Simulation summary

Crystal	Case	Theory	Remark	Result
a-InGaZnO₄ (6.9 OH/nm²)	reaction OH* + aniline → NHPh* + H2O, supercell area 1.16 nm², p_gas = 10 Pa	transition-state theory on r2SCAN+rVV10	this method missed its lab check on sticking probabilities; one patch of a glass that a learned potential made; the slab has a lower form	activation energy of the reaction from the adsorbed state, from the local Arrhenius slope at 250 °C 0.71 eV; lg(A/s⁻¹) for the forward reaction of the adsorbed reactant, T = 250 °C 13.3; common logarithm of the forward reaction rate coefficient (per second, from the adsorbed state) at 250 °C 6.5; log10 of the reverse rate constant in s⁻¹ at 250 °C 10.3; log10 of the probability of reaction per gas-surface collision at 250 °C -3.8
amorphous Si₃N₄ with 4.3×10¹⁴ cm⁻² NH₂ and 4.3×10¹⁴ cm⁻² NH	reaction N-H* + MoCl5 → N-MoCl4* + HCl at a full inhibitor layer of CF3COOH (bound by CF3COOH + NH2* → C2O2F3* + NH3; 3.4 per nm²), less one molecule per cell,, supercell area 1.16 nm², p_gas = 10 Pa	transition-state theory on r2SCAN+rVV10	not checked against measurements; its edge-sharing tetrahedra may be unusually reactive; one patch of a glass that a learned potential made; the slab has a lower form; with estimated vibrations	activation energy of the reaction from the adsorbed state, from the local Arrhenius slope at 400 °C 1.30 eV; lg(A/s⁻¹) for the forward reaction of the adsorbed reactant, T = 400 °C 13.2; common logarithm of the forward reaction rate coefficient (per second, from the adsorbed state) at 400 °C 3.4; log10 of the reverse rate constant in s⁻¹ at 400 °C 12.2; log10 of the probability of reaction per gas-surface collision at 400 °C -6.3